Compound; Symmetry; System; Functional; Remark; Result
dreyerite (bismuth orthovanadate); -; H_O defect, 1 in 24; HISS; doubtful: the cell isn't fully relaxed; "calculated max. energy gap near E_F 3.398 eV; calculated energy gap between occupied and unoccupied states 3.398 eV; net spin magnetic moment per cell 1 μB; largest single-site spin moment (m_max) 0.738 μB"
Ca2CdAsSb; Cmc21; Cu substituting for Cd, 1 in 6; r2SCAN; -; "a-axis length 4.415 Å; b-axis lattice constant 16.31 Å; lattice parameter c 7.619 Å; average nearest-neighbor distance at the 4-coordinate dopant site 2.667 Å; ΔV_atom/V_atom -1.912 %"
Ba3Ta2O7; No. 139; neutral V_O defect (site 3 of 3), 24-atom cell; TM; -; density of electronic states g(E) within roughly 0.4 eV on either side of the Fermi level 0.367 states/eV per atom
Fe4Co3Ni3; No. 6; neutral V_Ni defect (next to 4 Co, 6 Fe and 2 Ni), 40-atom cell; r2SCAN+rVV10; doubtful: the cells may differ in a second way, such as a distortion that only some of them made, so their differences needn't come from the stated change; "density of electronic states g(E) within roughly 0.4 eV on either side of the Fermi level 0.755 states/eV per atom; spin polarization near the Fermi level -66.02 %; net spin magnetic moment per cell 74.34 μB; largest single-site spin moment (m_max) 2.949 μB"
PtAuAg2; No. 187; -; r2SCAN; -; "a-axis length 2.837 Å; lattice parameter c 9.592 Å; density ρ 15.10 g/cc; mean nearest-neighbor separation 2.837 Å; shortest interatomic distance d_min 2.837 Å"
W5Mo5Ge6; P1; neutral W-on-Mo antisite (6-fold site), 32-atom cell, from the pure elements; PBEsol; -; E_form 0.4 eV
MgY3Pd2CuAl2; No. 38; (0 1 0) face, 18.5 Å film; r2SCAN+rVV10; -; surface energy σ 1.7 J m-2
Y3Pt2AuZn3; No. 157; -; r2SCAN-L; -; density of electronic states g(E) within roughly 0.4 eV on either side of the Fermi level 0.652 states/eV per atom
ScZn2Ga2; No. 139; (1 0 0) face, 5.9 Å film; r2SCAN; -; "mean nearest-neighbor separation 2.587 Å; film thickness (nucleus to nucleus) 4.423 Å; shortest interatomic distance d_min 2.465 Å"
Mo3B2; No. 127; Sc_Mo defect (6-fold site), 1 in 18; MACE-MPA-0 (machine-learned potential); -; ΔE_sub -0.8 eV
HfTaSSe3; Pm; sheet, 1 layer; rev-vdW-DF2; doubtful; work function φ 5.2 eV
BaAuSn; No. 194; Bi_Sn defect, 1 in 8; r2SCAN; -; "a-axis length 4.748 Å; lattice parameter c 9.927 Å; average nearest-neighbor distance at the 3-coordinate dopant site 2.844 Å; ΔV_atom/V_atom 0.516 %"
InGa4P4As; Cm; Si substituting for Ga (site 3 of 4), 1 in 12; r2SCAN; -; ΔE_sub 1.8 eV
Ru2PtAl3; No. 65; neutral V_Al defect (14-fold site), 24-atom cell; HISS+SOC; -; density of electronic states g(E) within roughly 0.4 eV on either side of the Fermi level 0.312 states/eV per atom
IrF4; Fdd2; (010) surface, 9.5 Å film; HSE06; -; largest single-site spin moment (m_max) 1.558 μB
HfZrSe3Te; No. 12; neutral V_Se defect (next to 2 Hf and 1 Zr), 36-atom cell; PBEsol; doubtful; net spin magnetic moment per cell 0.000 μB
TiMo3N4; P63/mmc; -; SevenNet-l3i5 (machine-learned potential); -; "elastic modulus C44 117.7 GPa; Poisson's ratio from the Hill-averaged bulk and shear moduli 0.336"
Sc3C; No. 71; -; HSEsol; -; density of electronic states g(E) within roughly 0.4 eV on either side of the Fermi level 0.791 states/eV per atom
CaPtSi; No. 198; -; rev-vdW-DF2; doubtful: it includes the strain energy of another functional's geometry; ΔE_f -1.0 eV atom⁻¹
InSb3SeSTe4; Pm; -; r2SCAN+D3(BJ); -; "hole effective mass m_h* harmonically averaged over directions 0.223 m_0; E_mix (ref. InSb3S2Te4 and InSb3Se2Te4, both Pm) 1.874 meV/atom"
Cs2MoOCl5; No. 107; N_O defect, 1 in 4; PBEsol; -; "net spin magnetic moment per cell 3 μB; largest single-site spin moment (m_max) 0.433 μB"
RhIr2Te6; No. 12; -; PBEsol; -; calculated E_gap 0.0 eV
bismuth(III) telluride (Bi2Te3); No. 62; 2D form, 1 layer; rVV10; -; cleaving energy 0.4 J m-2
Sc6RuTe2; No. 157; Hf_Sc defect (11-fold site), 1 in 18; r2SCAN; -; "a-axis length 7.768 Å; lattice parameter c 3.821 Å; average nearest-neighbor distance at the 11-coordinate dopant site 3.177 Å; ΔV_atom/V_atom -0.379 %"